compound; system; functional; remark; result
amorphous Si3N4 with 4.3×10¹⁴ cm⁻² NH2 and 4.3×10¹⁴ cm⁻² NH; reaction N-H* + Ru(acac)2(CO)2 → N-Ru(acac)(CO)2* + Hacac (Ru(acac)2(CO)2 = bis(acetylacetonato)dicarbonylruthenium), surface cell area 2.33 nm², p = 10 Pa; transition-state theory on rev-vdW-DF2//r²SCAN+rVV10; "this method missed its lab check on sticking probabilities; its edge-sharing tetrahedra may be unusually reactive; one patch of a glass that a learned potential made; the saddle may be that of another motion; the slab has a lower form"; "lg(r_net / s⁻¹) per site, competing pathways excluded, T = 150 °C -9.8; lg(r_net / s⁻¹) per site, competing pathways excluded, T = 250 °C -8.4; lg(r_net / s⁻¹) per site, competing pathways excluded, T = 350 °C -7.6; lg(r_net / s⁻¹) per site, competing pathways excluded, T = 450 °C -6.9"
bare Cu(110); "reaction MoO2Cl2 → MoO2Cl* + Cl* at a full inhibitor layer of butanethiol (bound by BuSH → C4H9S* + ½ H2; 5.6 per nm²), 1.08 nm² cell, gas at 10 Pa"; transition-state theory on optB88-vdW//r²SCAN+rVV10; "not checked against measurements; from a constrained structure, not a true saddle; the inhibitors move aside, over an unknown barrier; the product can fall back, so it assumes a further step that takes 1 s; the top may be a constrained point on the way into the layer; with estimated vibrations"; "lg(r_net / s⁻¹) per site, competing pathways excluded, T = 250 °C -18.1; lg(r_net / s⁻¹) per site, competing pathways excluded, T = 400 °C -14.4; lg(r_net / s⁻¹) per site, competing pathways excluded, T = 550 °C -13.9"
a-HfO2 with a surface OH coverage of 6.7 per nm²; "reaction C3H4F3S* → C3H3F3 + S* + H* at a full inhibitor layer of CF3C2H4SH (bound by CF3C2H4SH + OH* → C3H4SF3* + H2O; 3.3 per nm²), in-plane cell area 1.19 nm²"; transition-state theory on ωB97M-V//r²SCAN+rVV10; "r2SCAN+rVV10 missed its lab check on layers' densities and losses; one patch of a glass that a learned potential made; the loss may only thin the layer; with estimated vibrations"; "lg(r_net / s⁻¹) per site, competing pathways excluded, T = 150 °C -12.2; lg(r_net / s⁻¹) per site, competing pathways excluded, T = 250 °C -7.4; lg(r_net / s⁻¹) per site, competing pathways excluded, T = 350 °C -4.2; lg(r_net / s⁻¹) per site, competing pathways excluded, T = 450 °C -1.8"
(0001) face of ruthenium with atomic oxygen adsorbed in one of every four hcp hollows (2×2 periodicity); "reaction [C4H9S]* + HfCl4 → Cl* + [C4H9S]HfCl3* at a full inhibitor layer of butanethiol (bound by BuSH → C4H9S* + ½ H2; 5.7 per nm²), less one molecule per cell,, surface cell area 1.76 nm², p = 10 Pa"; transition-state theory on optB88-vdW//r²SCAN+rVV10; "not checked against measurements; from a constrained structure, not a true saddle; the reference layer relaxed to a lower form; the top may be a constrained point on the way into the layer; with estimated vibrations"; "lg(r_net / s⁻¹) per site, competing pathways excluded, T = 150 °C -20.1; lg(r_net / s⁻¹) per site, competing pathways excluded, T = 250 °C -16.2; lg(r_net / s⁻¹) per site, competing pathways excluded, T = 350 °C -13.7"
Si(100)-(2×1), with one H on each dimer atom; "reaction C4H10O3P* + H2 → BuPO3H2 + H* at a full inhibitor layer of butylphosphonic acid (bound by BuPO3H2 + H* → PC4H10O3* + H2; 5.1 per nm²), 1.18 nm² cell, gas at 10 Pa"; transition-state theory on ωB97M-V//r²SCAN+rVV10; "r2SCAN+rVV10 missed its lab check on layers' densities and losses; an upper limit; from a constrained structure, not a true saddle; with estimated vibrations"; "lg(r_net / s⁻¹) per site, competing pathways excluded, T = 150 °C -30.0; lg(r_net / s⁻¹) per site, competing pathways excluded, T = 250 °C -23.6; lg(r_net / s⁻¹) per site, competing pathways excluded, T = 350 °C -19.1; lg(r_net / s⁻¹) per site, competing pathways excluded, T = 450 °C -15.9"
pristine W(110); "reaction AlEt3 → C6H14Al* + H* (by C-H scission; AlEt3 = triethylaluminium) at a full inhibitor layer of butanethiol (bound by BuSH → C4H9S* + ½ H2; 6.1 per nm²), less one molecule per cell,, surface cell area 1.48 nm², p = 10 Pa"; transition-state theory on r²SCAN+rVV10; "not checked against measurements; assumes that the H is carried off; from a constrained structure, not a true saddle; the inhibitors move aside, over an unknown barrier; the reference layer relaxed to a lower form; the top may be a constrained point on the way into the layer; with estimated vibrations"; "lg(r_net / s⁻¹) per site, competing pathways excluded, T = 150 °C -8.6; lg(r_net / s⁻¹) per site, competing pathways excluded, T = 250 °C -7.6; lg(r_net / s⁻¹) per site, competing pathways excluded, T = 350 °C -6.9"
dried amorphous SiO2, with strained, exposed Si and 1.4 free OH per nm²; "reaction [C6H5N]H* + Ru(EtCp)2 → [C6H5N]Ru(EtCp)* + EtCpH (Ru(EtCp)2 = bis(ethylcyclopentadienyl)ruthenium) at a full inhibitor layer of aniline (bound by aniline → C6H6N* + H*; 1.4 per nm²), less one molecule per cell,, 1.45 nm² cell, gas at 10 Pa"; transition-state theory on HSE06-D3(BJ)//r²SCAN+rVV10; "not checked against measurements; crowded by its periodic images; one patch of a glass that a learned potential made; the slab has a lower form; with estimated vibrations"; "lg(r_net / s⁻¹) per site, competing pathways excluded, T = 150 °C -27.5; lg(r_net / s⁻¹) per site, competing pathways excluded, T = 250 °C -22.8; lg(r_net / s⁻¹) per site, competing pathways excluded, T = 350 °C -19.6"
bare TiN(100) surface; "reaction Mo(CO)6 → Mo(CO)5* + CO* at a full inhibitor layer of butylphosphonic acid (bound by BuPO3H2 → PC4H10O3* + ½ H2; 5.6 per nm²), surface cell area 1.78 nm², p = 10 Pa"; transition-state theory on optB88-vdW//r²SCAN+rVV10; "not checked against measurements; a surface atom is drawn up, over an unknown barrier; from a constrained structure, not a true saddle; its electronic state is in doubt; the final products' energy is unknown; with estimated vibrations"; "lg(r_net / s⁻¹) per site, competing pathways excluded, T = 150 °C -102.7; lg(r_net / s⁻¹) per site, competing pathways excluded, T = 250 °C -83.5; lg(r_net / s⁻¹) per site, competing pathways excluded, T = 350 °C -70.4"
pristine Pt(111); "reaction Ru(tmm)(CO)3 → C7H5O3Ru* + H* (by C-H scission; Ru(tmm)(CO)3 = tricarbonyl(trimethylenemethane)ruthenium) at a full inhibitor layer of 3-hexyne (bound by hexyne → C6H9* + ½ H2; 3.0 per nm²), surface cell area 1.67 nm², p = 10 Pa"; transition-state theory on optB88-vdW//r²SCAN+rVV10; "not checked against measurements; an unconfirmed saddle; assumes that the H is carried off; with estimated vibrations"; "lg(r_net / s⁻¹) per site, competing pathways excluded, T = 150 °C -27.6; lg(r_net / s⁻¹) per site, competing pathways excluded, T = 250 °C -22.7; lg(r_net / s⁻¹) per site, competing pathways excluded, T = 350 °C -19.4"
a-WO3 with 4.1 OH/nm² (W native oxide model); "reaction MoCl5 → MoCl4* + Cl* at a full inhibitor layer of trimethoxy(propyl)silane (bound by Si(nPr)(OMe)3 + H* → SiC5H13O2* + CH4O; 2.0 per nm²), less one molecule per cell,, surface cell area 1.46 nm², p = 10 Pa"; transition-state theory on r²SCAN+rVV10; "not checked against measurements; a higher saddle may lie on the way; in the adsorbed product the ligand only bridges to the surface; no saddle was found; one patch of a glass that a learned potential made; the product can fall back, so it assumes a further step that takes 1 s; the products lie above the transition state; with estimated vibrations"; "lg(r_net / s⁻¹) per site, competing pathways excluded, T = 250 °C -6.1; lg(r_net / s⁻¹) per site, competing pathways excluded, T = 400 °C -7.7; lg(r_net / s⁻¹) per site, competing pathways excluded, T = 550 °C -8.7"
a-Al2O3/O-Ru(EtCp)* with 7.2 OH nm⁻², formed via O-H* + Ru(EtCp)(NC4H4) → O-Ru(EtCp)* + pyrrole; reaction Ru(EtCp)* + H2 → RuH(EtCp)* + H* (with that H on an atom that held the fragment), surface cell area 1.11 nm², p = 10 Pa; transition-state theory on ωB97M-V//r²SCAN+rVV10; "not checked against measurements; one patch of a glass that a learned potential made; the precursor's own reaction is doubtful; the product can fall back, so it assumes a further step that takes 1 s; the reference surface relaxed to a lower form; the slab has a lower form"; "lg(r_net / s⁻¹) per site, competing pathways excluded, T = 150 °C -20.7; lg(r_net / s⁻¹) per site, competing pathways excluded, T = 250 °C -18.8; lg(r_net / s⁻¹) per site, competing pathways excluded, T = 350 °C -17.5; lg(r_net / s⁻¹) per site, competing pathways excluded, T = 450 °C -16.6"
wz-CoO(0001) with 5.7 bridging OH nm⁻², as a model of the native oxide on cobalt; "reaction O-H* + Ru(EtCp)2 → O-Ru(EtCp)* + EtCpH (Ru(EtCp)2 = bis(ethylcyclopentadienyl)ruthenium) at a full inhibitor layer of butylphosphonic acid (bound by BuPO3H2 → PC4H10O3* + H*; 2.8 per nm²), surface cell area 1.40 nm², p = 10 Pa"; transition-state theory on rev-vdW-DF2//r²SCAN+rVV10; "not checked against measurements; an unconfirmed saddle; other bonds change too; the separated products may be too high; this method nearly closes the oxide's gap; with estimated vibrations"; "lg(r_net / s⁻¹) per site, competing pathways excluded, T = 150 °C -40.2; lg(r_net / s⁻¹) per site, competing pathways excluded, T = 250 °C -32.7; lg(r_net / s⁻¹) per site, competing pathways excluded, T = 350 °C -27.6"
pristine Mo(110); "reaction MoF6 → MoF4* + F* + F* at a full inhibitor layer of butanal (bound by butanal → C4H7O* + ½ H2; 5.9 per nm²), less one molecule per cell,, surface cell area 1.54 nm², p = 10 Pa"; transition-state theory on optB88-vdW//r²SCAN+rVV10; "not checked against measurements; from a constrained structure, not a true saddle; the adsorbed precursor is ionized, so this holds only at about one per cell; the inhibitors move aside, over an unknown barrier; the rate leaves out the wait in a deeper state, so may be far too fast; the top may be a constrained point on the way into the layer; with estimated vibrations"; "lg(r_net / s⁻¹) per site, competing pathways excluded, T = 250 °C 4.2; lg(r_net / s⁻¹) per site, competing pathways excluded, T = 400 °C 4.1; lg(r_net / s⁻¹) per site, competing pathways excluded, T = 550 °C 3.7"